SrGa4O7 (strontium gallium oxide) (#15), interstitial Al atom (Al(i)) | DFT (r2SCAN) (remark: with one Ga atom pushed out of its site) | partial atomic volume of a single added Al atom 10.4 Å^3